Computed values

| formula | space group | system | method | remark | result |
|---|---|---|---|---|---|
| InAu3 intermetallic | Fm-3m | - | PBEsol+SOC | - | electronic density of states near the Fermi level (within about 0.4 eV) 0.303 states/eV per atom |
| hafnium niobium titanium carbide Hf4Nb2TiC7 | Imm2 | - | r²SCAN+SOC | - | electronic density of states near the Fermi level (within about 0.4 eV) 0.233 states/eV per atom |
| VAu intermetallic | P2_1/m | (100) slab, 5.5 Å thick | HISS | - | calculated electronic band gap 0.00 eV |
| titanium zirconium tantalum selenide TiZrTaSe6 | - | cadmium dopant on a titanium site (Cd_Ti) in a sheet, 1 of 4 replaced | hybrid DFT (HSE06) | doubtful: it includes the strain energy of another functional's geometry | ΔE_sub 2.80 eV |